Sr2PdSn6 (P-3m1) by r²SCAN -> volume-normalised absorption cross-section of a small spherical particle in water over 400–700 nm 14 μm²/μm³, volume-normalised absorption cross-section of a small spherical particle in water over 700–1350 nm 4.7 μm²/μm³
LaCuGe (P63/mmc, hexagonal) by r²SCAN -> CIE L* 71, redness (a*) 5, yellowness (b*) 2, colour coordinate C* (CIELAB) 5
Zr6AlSn (P-6m2) by r²SCAN -> average interband contribution to Im(ε) in the 800–2500 nm range 49
ThRhP (P63/mmc) by r²SCAN -> electronic density of states at the Fermi level N(EF) 0.33 per eV per atom
CrIrO4 (Cmmm) by r2SCAN+U -> local magnetic moment on Cr 2.20 μB, local magnetic moment on Ir -0.41 μB
CuMnTaO6 (P42nm, tetragonal) by r2SCAN+U -> maximum spin moment within an atomic sphere 2.57 μB, ΔE (lowest non-altermagnetic order minus lowest altermagnetic order) -20 meV per magnetic atom
ordered Zr0.5Ti0.5Cr2 (F-43m, cubic) by r²SCAN -> CIE L* 81, redness (a*) 2, yellowness (b*) 2, colour coordinate C* (CIELAB) 3
BaSn2O2(OH)2 (P21/m, monoclinic) by r2SCAN+rVV10 -> bulk modulus −V(∂P/∂V) 29.8 GPa
TaO(AsO4) (Pnma) by r2SCAN with spin–orbit coupling -> r²SCAN energy gap with spin-orbit interaction 3.62 eV
Nb4GaC2 (Cmcm, orthorhombic) by r²SCAN -> reflectance (λ = 450 nm) 47 %, reflectance (λ = 550 nm) 51 %, reflectance (λ = 633 nm) 55 %, reflectance (λ = 650 nm) 56 %
VCr14Mn (Cmmm) by r²SCAN -> Fermi-level DOS projected onto V 3d orbitals (per eV per V atom) 0.084, Fermi-level DOS projected onto Cr 3d orbitals (per eV per Cr atom) 0.12, Fermi-level DOS projected onto Mn 3d orbitals (per eV per Mn atom) 0.31
RbUSeS (R3m, rhombohedral) by r2SCAN+rVV10 -> local magnetic moment on U 2.58 μB, local magnetic moment on Se -0.04 μB